Calculated properties

Compound; Space group; Case; Theory; Remark; Result
tetragonal CuHgZr₄; P4/mmm, tetragonal; -; GGA-PBE; -; minimum optical phonon frequency ω_min at the Γ point (imaginary modes negative) 59.96 1/cm
Sn3Ge3P5N3; P-6; -; GGA-PBEsol; -; atomic volume 19.6 Å^3/atom
rhombohedral AsGa₂N; R3m, rhombohedral; (112̄0)-oriented surface, 7.2 Å film; GGA-PBEsol; -; surface energy σ 0.22 J/m^2
rhombohedral Al₃AsGa₂Sb₄; R3m, rhombohedral; (112̄0)-oriented surface, 8.7 Å film; PBEsol+D3(BJ); doubtful: it includes the strain energy of another functional's geometry; surface energy σ 0.84 J/m^2
trigonal SSeTi; P3m1, trigonal; neutral vacancy on the Ti sublattice, 27-atom cell; DFT-LDA; -; average DOS within approximately ±0.4 eV of the Fermi level 0.345 states/eV per atom
monoclinic NbO₅V; Cc, monoclinic; O-site N (site 5 of 5), 10% N; GGA-PBE; -; net spin magnetization integrated over the cell 1 μB
monoclinic BiGe₂SbTe₅; Cm, monoclinic; -; PET-MAD-S 1.6 (machine-learned potential); -; enthalpy of formation -0.08 eV atom⁻¹
orthorhombic ordered Sn₀.₅Si₀.₅O₂; Cmmm, orthorhombic; (010)-oriented surface, 16.1 Å film; revTPSS; -; ionisation energy 7.13 eV